Calculations on Mg2In6Ga [C2/m] with r2SCAN meta-GGA yield a mean Bader charge on magnesium atoms of 1.41 e, a mean Bader charge on indium atoms of -0.31 e and a mean Bader charge on gallium atoms of -0.96 e.